Calculated properties

crystal & space group & method & result \\
\hline
trigonal AgMgAlCl₆ & P3̄1c & r2SCAN with spin–orbit coupling & valence spin splitting 0.00 meV; valence spin splitting coefficient α 0.00 eV Å; conduction spin splitting 0.00 meV; conduction spin splitting coefficient α 0.00 eV Å \\
trigonal NaPt₂Se₃ & P3̄m1 & r2SCAN & mean Bader basin volume (Na) 10.5 Å³; mean Bader basin volume (Pt) 22.7 Å³; mean Bader basin volume (Se) 27.3 Å³ \\
orthorhombic HfRhGe₂ & Pbam & r2SCAN & states at the Fermi level per eV per atom of its element (Hf 5d) 0.79; states at the Fermi level per eV per atom of its element (Rh 4d) 0.67; states at the Fermi level per eV per atom of its element (Ge 4s) 0.049; states at the Fermi level per eV per atom of its element (Ge 4p) 0.23 \\
Y3Pt2Si3 & Cmcm & r2SCAN & calculated band gap 0.00 eV \\
tetragonal NbFeCo₂ & P4/mmm & r2SCAN & net magnetic moment 1.60 μB/atom \\
orthorhombic Rb₂GeF₄ & Cmcm & r2SCAN & hole mass (along c) 0.66 m_e; hole mass (along b) 8.0 m_e; hole mass (along a) 14 m_e \\
hexagonal YbCuGe & P6₃/mmc & r2SCAN & states at the Fermi level 1.58 per eV per atom \\
monoclinic NiHf₂S₄ & Cm & r2SCAN & gap slope with pressure -24.1 meV/GPa; calculated gap slope with log volume 1.89 eV; calculated least direct gap slope with log volume 1.46 eV; hydrostatic bulk modulus 78.5 GPa \\
NiPt9In2 & P4/mmm & r2SCAN & largest spin moment within a sphere 1.21 μB \\
triclinic C₃₅H₂₄Cu₂N₂O₁₄ & P1̄ & r2SCAN+rVV10 & calculated least direct gap 1.31 eV \\
rhombohedral La₂MgCo₉ & R3m & r2SCAN & log moment slope with log volume 0.75; hydrostatic bulk modulus 106 GPa \\
monoclinic RbLiPuBr₅ & C2/c & HSE06 & calculated least direct gap 3.35 eV \\
tetragonal LaIn₂Sn & P4/mmm & r2SCAN & mean Bader basin volume (La) 23.5 Å³; mean Bader basin volume (In) 27.4 Å³; mean Bader basin volume (Sn) 30.9 Å³ \\
tetragonal CuGaGeS₄ & I4̄ & r2SCAN & elastic constant (C16) 0.9 GPa \\
(UO2)2(C2O4)(OH)2·2H2O & P-1 & r2SCAN+rVV10 & shear modulus 17.0 GPa; Young's modulus 43.3 GPa; Poisson ratio 0.27; density 4.61 g/cm³; hydrostatic bulk modulus 25.7 GPa; universal anisotropy index 3.4 \\
monoclinic Pd₃Pt₂Sn₂ & C2/m & r2SCAN & field gradient Vzz (Sn) 8.38 ×10²¹ V/m²; field gradient's asymmetry (Sn) 0.09 \\